{"formula": "In3Al2PSb4", "sg": "C2", "case": "+1.5% biaxial strain in the (001) plane", "xc": "SCAN", "hole effective mass (harmonic mean over directions) [m_0]": 0.081}
{"formula": "C10H6S2", "sg": "P-1", "case": "at 1 GPa", "xc": "r²SCAN+D3(BJ)", "remark": "doubtful", "hole effective mass (harmonic mean over directions) [m_0]": 2.648}